Simulation summary

Ti2WO6 (110) surface [P42/mnm], slab: large by r²SCAN => ΔE_NH3* (r2SCAN) -1.17 eV
rutile tungsten dioxide (110) surface, slab: large by r²SCAN => ΔE_NH3* (r2SCAN) -1.76 eV
NiTeO4 [P21/c], (11-1) surface, slab: large by r²SCAN => ΔE_NH3* (r2SCAN) -1.80 eV
Sr3Ru4Ge4 (110) surface [I-43m] by r²SCAN => ΔE_NH3* (r2SCAN) -0.91 eV